Simulation summary

reaction Mo((CH3)3CN)2(N(CH3)2)2(NH2)* → Mo((CH3)3CN)2(N(CH3)2)2(NH)* + H* on Mo/N-terminated β-Mo2N(001) | RPBE//rev-vdW-DF2 (remark: this method puts whole depositions too far uphill) | reaction energy E_rxn, non-interacting separate adsorbates: -0.38 eV
gadolinium- and cerium-doped Pca2_1 Hf0.5Zr0.5O2 with the two dopants on 6.25% and 3.12% of the cation sites respectively and 1.56% of the O sites vacant for charge compensation, stress-free, one quasi-random Zr15Hf14Gd2CeO63 cell, uniform polarization reversal through the tetragonal structure | PBEsol (remark: the same calculation in r2SCAN+rVV10 missed its lab check; real films switch at far lower fields) | intrinsic switching field from the maximum slope of the energy path, forward: 9.5 MV/cm | intrinsic E_c from the steepest slope of the path (backward): 5.9 MV/cm
ZnInGaO4 in No. 160, Er-for-Zn substitution, ordered model, charge +1, no free-carrier scattering, 1e20 defects/cm³, averaged over directions | PBEsol (partly with r²SCAN force constants) + T-matrix and Boltzmann transport (remark: the same calculation in r2SCAN missed its lab check on dopants that give free carriers; the defect's scattering is probably a little low; the real, disordered material conducts heat much less well) | phonon heat conductivity at a temperature of 200 K: 27.0 W/mK | phonon heat conductivity at a temperature of 400 K: 12.8 W/mK | phonon heat conductivity at a temperature of 600 K: 8.48 W/mK
Mo in No. 229, substitutional Sb dopant | LAK + defect scattering theory | dρ_0/dc (c → 0): 7.65 μΩ cm per at.%
GaN(0001) with 75% of the surface Ga atoms terminated by OH and 25% by H2O, after adsorption of 5.7 HCl/nm², 1.05 nm² cell | r²SCAN+rVV10 (remark: a rebuilt layer, which a real surface needn't reach; the polar slab has an unscreened field; the starting surface has a lower form) | shift of the vacuum level from the unmodified surface, relative to the potential deep in the slab: 0.72 eV
anatase TiO2/HfO2 (001) superlattice, 2 and 2 cation planes in turn, stress-free, space group P21/m, the ideal anatase cell's axes a ≤ b | LDA (remark: the same calculation in r2SCAN+rVV10 missed its lab check) | soft-mode frequency ω_s in the a direction: 44 cm-1 | soft-mode frequency along the b axis: 148 cm-1 | soft-mode frequency ω_s in the c direction: 391 cm-1 | soft-mode fraction of the ionic dielectric constant along a: 0.26 | fraction of the b-axis ionic permittivity due to the soft mode: 0.20 | soft-mode share of the c-axis lattice permittivity: 0.70
zinc-blende SiC, S-for-C substitution, charge +2 | HSE06 (partly with r²SCAN force constants) + T-matrix (remark: not checked against measurements; the defect's scattering is probably a little low; a weak resonance can come from the cell's size) | resonance frequency for phonon scattering: 7.3 THz
wurtzite AlN, C-for-N substitution, with the pure elements as reservoirs | HSE06 (remark: not checked against measurements) | defect formation energy at mid-gap: 3.96 eV | stable charge state q at midgap E_F: -1 e | E_form at the VBM (q = +4): 3.84 eV | E_form at the VBM (q = +3): 4.02 eV | E_form at the VBM (q = +1): 4.41 eV | E_form at the VBM (q = 0): 5.09 eV